At the RPBE//rev-vdW-DF2 level, RhCl3(ads) on O-precovered Rh(111) with an O areal density of 9.9 × 10^14 cm⁻² (surface cell area 1.01 nm²) (remark: the same calculation in rev-vdW-DF2 missed its lab check on clean surfaces; the layer rearranges into a higher form than its reference, and a lower one may exist; an adsorbed state may be short-lived; it may split as it lands; the search may have missed a lower arrangement of the layer) shows a change in adsorption energy from the clean surface (positive if weaker) of 2.56 eV. At the rev-vdW-DF2 level, SiHCl3 on the Si-terminated CoSi2(111) surface bearing 0.7 1,4-diisopropyl-1,4-diazabutadiene ligands per nm² (1.49 nm² cell, iPr-dad: 1,4-diisopropyl-1,4-diazabutadiene) (remark: this method missed its lab check on clean surfaces; the clean surface's cell may differ in width) shows a change in adsorption energy from the clean surface (positive if weaker) of -0.12 eV. At the r2SCAN+rVV10//rev-vdW-DF2 level, Al(CH3)3 adsorbed on the Al-terminated Al3Ti(110) surface precovered with 17.1 Al atoms/nm² (surface cell area 1.4 nm²) (remark: the same calculation in rev-vdW-DF2 missed its lab check on clean surfaces; an adsorbed state may be short-lived) shows a change in adsorption energy from the clean surface (positive if weaker) of 0.43 eV. At the r2SCAN+rVV10//rev-vdW-DF2 level, SiH2I2 on Si-terminated NbSi2(10-12) with 16.3 F atoms per nm² preadsorbed (surface cell area 1.53 nm²) (remark: the same calculation in rev-vdW-DF2 missed its lab check on clean surfaces; the surface itself rearranges; it may split as it lands; an adsorbate has partly split; an adsorbed state may be short-lived; the layer has a lower arrangement that the search missed; may include a further rebuilding of the surface; it binds differently on the clean surface) shows a change in adsorption energy from the clean surface (positive if weaker) of 1.15 eV. At the optB88-vdW//rev-vdW-DF2 level, SiH4 on Si-terminated Mo3Si(110) with 8.9 Cl atoms per nm² preadsorbed (surface cell area 1.35 nm²) (remark: the same calculation in rev-vdW-DF2 missed its lab check on clean surfaces; it binds differently on the clean surface) shows a change in adsorption energy from the clean surface (positive if weaker) of 1.05 eV. At the RPBE//rev-vdW-DF2 level, SiH2Cl2 adsorbed on Ru/Si-terminated CsCl-type RuSi(110) precovered with 6.2 CO per nm² (surface cell area 0.97 nm²) (remark: the same calculation in rev-vdW-DF2 missed its lab check on clean surfaces; an adsorbed state may be short-lived; it may split as it lands) shows a change in adsorption energy from the clean surface (positive if weaker) of 1.09 eV. According to rev-vdW-DF2, NH2NH on Mo(321) with 1.2 preadsorbed C6H6 per nm² (surface cell area 1.67 nm²) (remark: this method missed its lab check on clean surfaces; the clean surface's cell may differ in width) has a change in adsorption energy from the clean surface (positive if weaker) of 0.13 eV. At the optB88-vdW//rev-vdW-DF2 level, NH2NH adsorbed on Ru(10-15) precovered with 1.8 (EtCp) per nm² (1.69 nm² cell) (remark: the same calculation in rev-vdW-DF2 missed its lab check on clean surfaces; the clean surface was searched harder than the layer; the clean surface's cell may differ in width) shows a change in adsorption energy from the clean surface (positive if weaker) of 0.21 eV. According to rev-vdW-DF2, Rh(cyclo[CCHCHCHCH]) adsorbed on Al/Rh-terminated RhAl(110) precovered with 3.0 Cl per nm² (surface cell area 1.01 nm²) (remark: this method missed its lab check on clean surfaces; it binds differently on the clean surface) has a change in adsorption energy from the clean surface (positive if weaker) of -0.24 eV. At the RPBE//rev-vdW-DF2 level, Si2H6 adsorbed on Si-terminated tetragonal MoSi2(112) precovered with 3.6 (Cp) per nm² (1.65 nm² cell) (remark: the same calculation in rev-vdW-DF2 missed its lab check on clean surfaces; the search may have missed a lower arrangement of the layer; the clean surface's cell may differ in width) shows a change in adsorption energy from the clean surface (positive if weaker) of 0.05 eV. According to rev-vdW-DF2, SiH3CH3 adsorbed on Co/Si-terminated CoSi(100) precovered with 1.3 iPr-amd per nm² (1.56 nm² cell, iPr-amd: N,N'-diisopropylacetamidinate) (remark: this method missed its lab check on clean surfaces; it may split as it lands; the clean surface's cell may differ in width) has a change in adsorption energy from the clean surface (positive if weaker) of 0.09 eV. According to r2SCAN+rVV10//rev-vdW-DF2, Al(CH3)2Cl on dmap-precovered (2.2 nm⁻²) Al-terminated θ-CuAl2(001) (1.83 nm² cell, dmap: 1-dimethylamino-2-propoxide) (remark: the same calculation in rev-vdW-DF2 missed its lab check on clean surfaces; the surface itself rearranges; the clean surface's cell may differ in width; it binds differently on the clean surface) has a change in adsorption energy from the clean surface (positive if weaker) of -0.07 eV. According to rev-vdW-DF2, AlI3* on Al/Co-terminated CoAl(110) precovered with 3.3 CH2CHCH2/nm² (surface cell area 0.91 nm²) (remark: this method missed its lab check on clean surfaces; an adsorbate has partly split; it may split as it lands; a ligand has nearly left the adsorbed molecule) has a change in adsorption energy from the clean surface (positive if weaker) of 1.53 eV. According to RPBE//rev-vdW-DF2, H2 adsorbed on Si-terminated PtSi(011) (axes b < a < c) precovered with 15.8 Si per nm² (surface cell area 1.58 nm²) (remark: the same calculation in rev-vdW-DF2 missed its lab check on clean surfaces; an adsorbed state may be short-lived; the search may have missed a lower arrangement of the layer) has a change in adsorption energy from the clean surface (positive if weaker) of 0.02 eV. According to r2SCAN+rVV10//rev-vdW-DF2, IrCp(CO)2 adsorbed on Ir(211) precovered with 7.7 CO per nm² (surface cell area 1.82 nm²) (remark: the same calculation in rev-vdW-DF2 missed its lab check on clean surfaces; an adsorbate's ring lies on the surface, and has nearly left its metal; an adsorbed state may be short-lived; a pose with a barely broken bond is lower; it may split as it lands) has a change in adsorption energy from the clean surface (positive if weaker) of 1.90 eV. According to RPBE//rev-vdW-DF2, Si2H6 on Si-terminated MnP-type RhSi(011) (cell axes b < a < c) pre-covered with 8.8 Cl/nm² (surface cell area 1.58 nm²) (remark: the same calculation in rev-vdW-DF2 missed its lab check on clean surfaces; an adsorbed state may be short-lived; it binds differently on the clean surface) has a change in adsorption energy from the clean surface (positive if weaker) of 0.20 eV.